Simulation summary

the gas-phase dissociative electron attachment e⁻ + ZnEt(iBu) → ZnEt + iBu⁻ / ωB97M-V//ωB97X-D3(BJ) (remark: not checked against measurements) / thermochemical threshold energy at 0 K 2.88 eV
the gas-phase dissociative ionization e⁻ + AlCl2(NiPr2) → AlCl2⁺ + NiPr2 + 2 e⁻ / B2GP-PLYP-D3(BJ)//ωB97X-D3(BJ) (remark: not checked against measurements) / thermochemical threshold energy at 0 K 11.78 eV